Simulation summary

formula	symmetry	method	remark	C44 [GPa]	C55 [GPa]	C66 [GPa]	C15 [GPa]	C25 [GPa]	C35 [GPa]
monoclinic Ca8Pt2Ga	C2/m, #12	r²SCAN	elastically unstable	14.1	19.0	-1.9	-1.6	1.5	-0.2